First-principles data

ordered InSe0.75S0.25 (space group P3m1, no. 156) by GW (G0W0@PBE) (remark: doubtful: differences from other cells or methods may come from unequal k-meshes, smearings or other settings) → calculated E_gap 0.94 eV
ordered Mg0.5Zn0.5O (space group R-3m, no. 166), -1% axial strain in the [1-100] direction by DFT-LDA → calculated E_gap 2.60 eV [experiment: Mg0.5Zn0.5O (alloy): band gap = 4.5 eV (film, metastable solid solution)]